Simulation summary

According to PBEsol ΔSCF on r²SCAN+rVV10 geometries, a surface O atom (bonded to Si, and to Mo of the adsorbate; 0.3 Å below the adsorbate-free surface's top heavy atom) beside the adsorbed product of the step O-MoCl4* + H2O2 → O-MoCl3(OOH)* + HCl (earlier: MoCl5 binds at O-H and loses Cl as HCl) on α-cristobalite SiO2(101) with 4.9 single silanols per nm² (coverage 0.61 per nm²) (remark: its lab check passed, but had no case like this; the product may have lower forms) has an O 1s core-level binding energy (CLBE, from the surface's pre-adsorption vacuum level, aligned to one measured peak) of 537.90 eV and an E_B(O 1s) − E_B(substrate O 1s) of -0.04 eV.

According to PBEsol ΔSCF on r²SCAN+rVV10 geometries, a surface O atom (bonded to Mo of the adsorbate; accepting an H bond from O; 0.9 Å above the adsorbate-free surface's top heavy atom) beside the adsorbed product of the step O-MoCl4* + H2O → O-MoCl3(OH)* + HCl (earlier: MoCl5 binds at O-H and loses Cl as HCl) on hydroxylated (1̄11) face of monoclinic-phase HfO₂ bearing 2.3 terminal and 2.3 bridging OH groups per square nanometer (0.76 nm⁻² coverage) (remark: its lab check passed, but had no case like this; the product may have lower forms) has an O 1s core-level binding energy (CLBE, from the surface's pre-adsorption vacuum level, aligned to one measured peak) of 536.48 eV and an E_B(O 1s) − E_B(substrate O 1s) of 1.13 eV.

At the PBEsol ΔSCF on r²SCAN+rVV10 geometries level, an O atom (in a molecule with no bond to the surface; bonded to C and Si; accepting 2 H bonds from O) of intact adsorbed SiMe3(OMe) on hydroxylated α-Al₂O₃ (0001) facet with bridge-bonded OH at a surface concentration of 15.3/nm² (0.73 nm⁻² coverage) (remark: its lab check passed, but had no case like this) shows an O 1s core-level binding energy (CLBE, from the surface's pre-adsorption vacuum level, aligned to one measured peak) of 537.08 eV and an E_B(O 1s) − E_B(substrate O 1s) of 2.74 eV.